Simulation summary

DFT (LDA) gives CrB-type titanium monoboride a density of electronic states g(E) within roughly 0.2 eV on either side of the Fermi level of 0.546 states/eV per atom and an average band velocity magnitude at E_F of 3.598 10⁵ m/s.
TM gives Ta2Zr2VN5 (P-6m2, no. 187) a density of electronic states g(E) within roughly 0.2 eV on either side of the Fermi level of 0.417 states/eV per atom.
DFT (LDA) predicts that WMoGe4 (C2/m) has a density of electronic states g(E) within roughly 0.2 eV on either side of the Fermi level of 0.260 states/eV per atom.
DFT (PBEsol) gives ZrNiAgAl (P-3m1) a density of electronic states g(E) within roughly 0.2 eV on either side of the Fermi level of 0.498 states/eV per atom, a Hill-averaged shear modulus G_H of 61.08 GPa, a Hill-averaged Young's modulus of 159.9 GPa, an elastic tensor component C11 of 236.5 GPa, an elastic tensor component C12 of 100.1 GPa and an elastic tensor component C13 of 88.00 GPa.
hybrid DFT (HSE06) gives BaCaAgAu2 (I-4m2, no. 119) a density of electronic states g(E) within roughly 0.2 eV on either side of the Fermi level of 0.371 states/eV per atom.
MS2 gives YAu5 (P4/mmm, no. 123) a density of electronic states g(E) within roughly 0.2 eV on either side of the Fermi level of 0.315 states/eV per atom.
DFT (r2SCAN) gives Pt2Pd2Cd (Immm, no. 71) a density of electronic states g(E) within roughly 0.2 eV on either side of the Fermi level of 0.992 states/eV per atom.
hybrid DFT (HSE06) predicts that CoPt8 (I4/mmm, no. 139) (pressure: 10 GPa) has a density of electronic states g(E) within roughly 0.2 eV on either side of the Fermi level of 0.599 states/eV per atom, a spin polarization P close to the Fermi level of 2.27 % and a highest spin magnetic moment among all atomic sites of 2.493 μ_B.
hybrid DFT (HSE06) predicts that Mn2Fe2Ni (I4mm, no. 107) (uniaxial strain ∥ [001]: +0.5%) has a density of electronic states g(E) within roughly 0.2 eV on either side of the Fermi level of 0.396 states/eV per atom, a spin polarization P close to the Fermi level of -38.26 %, a highest spin magnetic moment among all atomic sites of 4.247 μ_B and a σ_uniaxial (tensile > 0) of 0.735 GPa.
hybrid DFT (HSE06) predicts that dizirconium silicide (Zr2Si) (I4/mcm, no. 140) (under biaxial strain of +1.6% in the (001) plane, other dimensions fixed) has a density of electronic states g(E) within roughly 0.2 eV on either side of the Fermi level of 0.392 states/eV per atom, a ΔE vs. the undeformed cell of 9.618 meV per atom and an average in-plane stress (σ_xx + σ_yy)/2 (tensile > 0) of 4.786 GPa.
r2SCAN+D3(BJ) predicts that Ag3AsSe4 (P-43m, no. 215) ((111) plane strained biaxially by -1.6%) has a density of electronic states g(E) within roughly 0.2 eV on either side of the Fermi level of 0.358 states/eV per atom.
optPBE-vdW predicts that CaPdIn5 (P4/mmm) has a density of electronic states g(E) within roughly 0.2 eV on either side of the Fermi level of 0.387 states/eV per atom.
DFT (LDA) gives HfSTe (P-3m1, no. 164) a density of electronic states g(E) within roughly 0.2 eV on either side of the Fermi level of 0.295 states/eV per atom.
rSCAN predicts that VB (I41/amd) has a density of electronic states g(E) within roughly 0.2 eV on either side of the Fermi level of 0.322 states/eV per atom.
LDA (VWN) predicts that YbMg2Sb2 (P-3m1, no. 164) has a density of electronic states g(E) within roughly 0.2 eV on either side of the Fermi level of 1.948 states/eV per atom.
AM05 predicts that MoNi2Al (P4/mmm) has a density of electronic states g(E) within roughly 0.2 eV on either side of the Fermi level of 0.766 states/eV per atom and an average band velocity magnitude at E_F of 3.904 10⁵ m/s.
MS-PBEl predicts that V2TiSiC4 (P3m1, no. 156) (uniaxial strain ∥ [0001]: +0.75%) has a density of electronic states g(E) within roughly 0.2 eV on either side of the Fermi level of 0.456 states/eV per atom, a ΔE vs. the undeformed cell of 0.520 meV per atom and a σ_uniaxial (tensile > 0) of 1.850 GPa.
PBEsol+U gives SrVNiAs2 (I-4m2, no. 119) a density of electronic states g(E) within roughly 0.2 eV on either side of the Fermi level of 0.493 states/eV per atom, a spin polarization P close to the Fermi level of 62.80 % and a highest spin magnetic moment among all atomic sites of 1.094 μ_B.
hybrid DFT (HSE06) gives AuSnIn2 (Pm, no. 6) (using the AuAgIn2 cell parameters) a density of electronic states g(E) within roughly 0.2 eV on either side of the Fermi level of 0.325 states/eV per atom and an average band velocity magnitude at E_F of 11.35 10⁵ m/s.
DFT (r2SCAN) predicts that SrAu2GaSn (Imm2) has a density of electronic states g(E) within roughly 0.2 eV on either side of the Fermi level of 0.444 states/eV per atom.
N12 gives IrAuCu2 (R3m, no. 160) a density of electronic states g(E) within roughly 0.2 eV on either side of the Fermi level of 0.644 states/eV per atom and an average band velocity magnitude at E_F of 4.307 10⁵ m/s.
BLYP gives Ti6AlSb2 (P-62m, no. 189) (using the Ti6SnSb2 cell parameters) a density of electronic states g(E) within roughly 0.2 eV on either side of the Fermi level of 0.521 states/eV per atom.
DFT (PBEsol) predicts that HfNiCu (I4mm, no. 107) has a density of electronic states g(E) within roughly 0.2 eV on either side of the Fermi level of 0.396 states/eV per atom, an average band velocity magnitude at E_F of 4.794 10⁵ m/s, a Hill-averaged shear modulus G_H of 63.99 GPa, a Hill-averaged Young's modulus of 170.0 GPa, an elastic tensor component C11 of 210.8 GPa and an elastic tensor component C12 of 151.2 GPa.
WC gives ScTi2InC (P4/mmm, no. 123) a density of electronic states g(E) within roughly 0.2 eV on either side of the Fermi level of 0.681 states/eV per atom.
SG4 predicts that CuNi2AuN (P4/mmm) has a density of electronic states g(E) within roughly 0.2 eV on either side of the Fermi level of 0.517 states/eV per atom, a Hill-averaged shear modulus G_H of 77.83 GPa, a Hill-averaged Young's modulus of 209.0 GPa, an elastic tensor component C11 of 374.6 GPa, an elastic tensor component C12 of 173.4 GPa and an elastic tensor component C13 of 147.6 GPa.
DFT (r2SCAN) predicts that Ir2Cu2Ni (C2/m, no. 12) has a density of electronic states g(E) within roughly 0.2 eV on either side of the Fermi level of 0.830 states/eV per atom, a spin polarization P close to the Fermi level of -20.12 % and a highest spin magnetic moment among all atomic sites of 0.508 μ_B.
hybrid DFT (HSE06) gives Nb3Sc2Zn (P4/mmm, no. 123) a density of electronic states g(E) within roughly 0.2 eV on either side of the Fermi level of 0.774 states/eV per atom.
DFT (PBEsol) predicts that LaCuGe3 (I4mm) has a density of electronic states g(E) within roughly 0.2 eV on either side of the Fermi level of 0.356 states/eV per atom, a Drude ħω_p (rms average over x, y and z) of 5.692 eV, an intraband plasma energy for polarisation parallel to the basal plane of 6.673 eV, a c-axis Drude plasma frequency of 2.853 eV, a bulk resistivity × MFP, directional mean of 13.40 10⁻¹⁶ Ω m² and a basal-plane resistivity scaling figure of merit (ρ_0λ) of 10.04 10⁻¹⁶ Ω m².
DFT (PBEsol) predicts that Hf3NbC2N2 (Pmm2) has a density of electronic states g(E) within roughly 0.2 eV on either side of the Fermi level of 0.249 states/eV per atom, a Hill-averaged shear modulus G_H of 187.8 GPa, a Hill-averaged Young's modulus of 459.3 GPa, a Poisson's ratio (Voigt–Reuss–Hill average) of 0.223, a polycrystalline longitudinal sound velocity of 6.566 km/s and a polycrystalline transverse sound velocity of 3.921 km/s.
DFT (LDA) gives Ru2Si (Fm-3m, no. 225) a density of electronic states g(E) within roughly 0.2 eV on either side of the Fermi level of 1.069 states/eV per atom and an average band velocity magnitude at E_F of 5.129 10⁵ m/s.
DFT (r2SCAN) gives Hf2V3Co (R-3m) (+2% uniaxial strain along [11-20]) a density of electronic states g(E) within roughly 0.2 eV on either side of the Fermi level of 0.634 states/eV per atom, a ΔE vs. the undeformed cell of 3.189 meV per atom and a σ_uniaxial (tensile > 0) of 3.317 GPa.
hybrid DFT (HSE06) gives MgLaScCd (F-43m, no. 216) (uniaxial strain ∥ [100]: -1%) a density of electronic states g(E) within roughly 0.2 eV on either side of the Fermi level of 0.853 states/eV per atom, an average band velocity magnitude at E_F of 3.101 10⁵ m/s, a ΔE vs. the undeformed cell of 0.616 meV per atom and a σ_uniaxial (tensile > 0) of -0.726 GPa.